Within r2SCAN-L, Ba2P (Fm-3m) is found to have a ΔEf of -0.96 eV/atom.
B4P2AsSb (P-4m2) was studied in DFT-PBEsol, where its ΔEf equals -0.04 eV/atom.
Rb2SnZn2Te4 (C2/m) was studied in DFT (LDA), where its ΔEf equals -0.61 eV/atom.
Within DFT (LDA), Al3Cu5 (Cmmm) is found to have a ΔEf of -0.22 eV/atom.
CSi2 (I41/amd) was studied in SOGGA11, where its ΔEf equals 0.11 eV/atom.
Within DFT-r2SCAN, NbBiBa2O6 (R-3) is found to have a ΔEf of -2.70 eV/atom.
LaCaAsTe (R3m) was studied in LAK (remark: doubtful: it includes the strain energy of another functional's geometry), where its ΔEf equals -1.70 eV/atom.
Within DFT-PBEsol, MgZn3Sc4 (R-3m) is found to have a ΔEf of -0.28 eV/atom.
Cd2HgZnSe4 (R3m) was studied in r2SCAN+SOC (remark: doubtful: it includes the strain energy of another functional's geometry), where its ΔEf equals -0.64 eV/atom.
Within SG4, BiAlCsH (P3m1) is found to have a ΔEf of -0.20 eV/atom.
Within r2SCAN+D3(BJ), NbSe2Cl2 (C2/m) is found to have a ΔEf of -1.15 eV/atom.
Within DFT-r2SCAN, InRb3H6 (Fm-3m) is found to have a ΔEf of -0.15 eV/atom.
Within r2SCAN+D3(BJ)-ATM, Ag4O3 (I41/amd) is found to have a ΔEf of -0.12 eV/atom.
Ni2Mo3V3 (R32) was studied in DFT-HSE06 (remark: doubtful: the cell isn't fully relaxed), where its ΔEf equals -0.05 eV/atom.
Within optB86b-vdW, Pt10RhIr (C2/m) (remark: doubtful: it includes the strain energy of another functional's geometry) is found to have a ΔEf of 0.02 eV/atom.
ZnHg2Te3 (Imm2) was studied in mBEEF, where its ΔEf equals -0.34 eV/atom.
Co2MnIn (Fm-3m) was studied in DFT-r2SCAN, where its ΔEf equals 0.01 eV/atom.
Within DFT-r2SCAN, ZnHf4C2P (P-6m2) is found to have a ΔEf of -0.93 eV/atom.
AgCu7S4 (Cm) was studied in vdW-DF-C09 (remark: doubtful: it relaxed to a cell whose proportions differ from the given one's by over 8%), where its ΔEf equals -0.17 eV/atom.
Within PET-OMAD-S (machine-learned potential), NbHfC (R3m) is found to have a ΔEf of -0.61 eV/atom.
Al2CaSb2 (R-3m) was studied in optB88-vdW (remark: doubtful: it includes the strain energy of another functional's geometry), where its ΔEf equals -0.54 eV/atom.
Within PET-OMat-S (machine-learned potential), ZrSn2C3 (Imm2) is found to have a ΔEf of 0.48 eV/atom.
NbTe (P-6m2) was studied in DFT (LDA), where its ΔEf equals -0.22 eV/atom.
Within DFT (LDA), Ru3P2 (P-3m1) (remark: doubtful: it includes the strain energy of another functional's geometry) is found to have a ΔEf of -0.49 eV/atom.